Q: What does PBEsol give for SnGeO4 [Imm2] (remark: doubtful: it includes the strain energy of another functional's geometry)?
A: The formation energy from the elements is -1.75 eV atom⁻¹.

Q: What does PBE give for GeSiO4 [P2] (remark: doubtful: it includes the strain energy of another functional's geometry)?
A: The formation energy from the elements is -2.15 eV atom⁻¹.

Task: estimate the MACE-MPA-0 (machine-learned potential) result for Cd2SnMgO4 [Pmm2].
Answer: formation energy from the elements -1.55 eV atom⁻¹

Task: estimate the r2SCAN result for In2GaSb3 [Imm2].
Answer: formation energy from the elements -0.23 eV atom⁻¹

Task: estimate the PBEsol result for Mg2Co3Ni3C2 [P-4m2] (remark: doubtful: it includes the strain energy of another functional's geometry).
Answer: formation energy from the elements -0.12 eV atom⁻¹

Task: estimate the LDA result for PtAgRhAl [Pmmm].
Answer: formation energy from the elements -0.42 eV atom⁻¹

Task: estimate the PBE result for CsZrCl3 [P63/mmc].
Answer: formation energy from the elements -1.71 eV atom⁻¹

Q: What does SevenNet-0+D3(BJ) (machine-learned potential) give for LaLuY2O6 [Pm]?
A: The formation energy from the elements is -3.62 eV atom⁻¹.

Q: What does PET-OMat-S (machine-learned potential) give for NiCrSb [F-43m]?
A: The formation energy from the elements is -0.01 eV atom⁻¹.

Q: What does r2SCAN give for HfTi3O8 [C2/m]?
A: The formation energy from the elements is -3.48 eV atom⁻¹.

Q: What does r2SCAN give for Cu3Se2 [P4mm]?
A: The formation energy from the elements is -0.14 eV atom⁻¹.
As measured, Cu3Se2 (P-421m) has a formation enthalpy of -96.8 kJ/mol (298 K).

Task: estimate the SevenNet-0 (machine-learned potential) result for MgCdZn2O4 [P1].
Answer: formation energy from the elements -1.61 eV atom⁻¹

Q: What does LAK give for La2TiNiO6 [Fm-3m] (remark: doubtful: it includes the strain energy of another functional's geometry)?
A: The formation energy from the elements is -3.25 eV atom⁻¹.

Task: estimate the r²SCAN+rVV10 result for SnMoS2Se2 [P3m1] (remark: doubtful: it includes the strain energy of another functional's geometry).
Answer: formation energy from the elements -0.44 eV atom⁻¹

Task: estimate the SCAN result for Nb2FeCo3 [P63/mmc] (remark: doubtful: it includes the strain energy of another functional's geometry).
Answer: formation energy from the elements -0.11 eV atom⁻¹

Task: estimate the MACE-MPA-0 (machine-learned potential) result for CdZnSn2O6 [R3] (R3-type order, 50% pairs of dissimilar atoms).
Answer: formation energy from the elements -1.57 eV atom⁻¹

Q: What does MACE-MPA-0 (machine-learned potential) give for MgZnTe2 [P3m1]?
A: The formation energy from the elements is -0.69 eV atom⁻¹.

Task: estimate the PET-OMAD-S (machine-learned potential) result for W2MoGeSi5 [Cm].
Answer: formation energy from the elements -0.42 eV atom⁻¹

Task: estimate the MACE-MPA-0 (machine-learned potential) result for Fe2PtPd [P4/mmm].
Answer: formation energy from the elements -0.15 eV atom⁻¹

Q: What does PBE give for L10 PdHg?
A: The formation energy from the elements is -0.15 eV atom⁻¹.
When it is measured, the formation enthalpy is -11.3 kcal/mol.

Task: estimate the r²SCAN+D3(BJ) result for SrCaBr4 [P4/nmm].
Answer: formation energy from the elements -2.32 eV atom⁻¹

Q: What does PBE give for TaNb3Si2C6 [P3m1]?
A: The formation energy from the elements is 0.00 eV atom⁻¹.

Task: estimate the MACE-MPA-0 (machine-learned potential) result for ReMoTe4 [P-6m2] (remark: doubtful: it includes the strain energy of another functional's geometry).
Answer: formation energy from the elements -0.04 eV atom⁻¹

Q: What does PBE give for InAuO [Cmme]?
A: The formation energy from the elements is -0.28 eV atom⁻¹.

Task: estimate the PBEsol result for Ca2Fe2OS2F2 [I4/mmm].
Answer: formation energy from the elements -2.06 eV atom⁻¹

Task: estimate the LDA result for TaWO4 [Cmmm].
Answer: formation energy from the elements -2.76 eV atom⁻¹

Task: estimate the vdW-DF-C09 result for Pb2SnTiO6 [R3m] (remark: doubtful: it includes the strain energy of another functional's geometry).
Answer: formation energy from the elements -2.16 eV atom⁻¹

Task: estimate the PBEsol result for PdNiTe2Se2 [P2/m].
Answer: formation energy from the elements -0.31 eV atom⁻¹

Q: What does MACE-MPA-0 (machine-learned potential) give for YTi2TaO8 [I-4m2]?
A: The formation energy from the elements is -3.15 eV atom⁻¹.

Task: estimate the LDA result for Al7P2As5 [R3m] (remark: doubtful: it includes the strain energy of another functional's geometry).
Answer: formation energy from the elements -0.53 eV atom⁻¹

Task: estimate the PBEsol result for MgGeN2 [R3m] (remark: doubtful).
Answer: formation energy from the elements -0.45 eV atom⁻¹

Task: estimate the MACE-MPA-0 (machine-learned potential) result for Ru2Co5Ge2Si2 [P3m1].
Answer: formation energy from the elements -0.18 eV atom⁻¹